compound	symmetry	method	remark	hole effective mass (harmonic mean over directions) [mₑ]
yttrium indium hafnium oxide (YInHf2O7)	Imma	PBEsol	doubtful: two programs disagree under PBEsol	0.727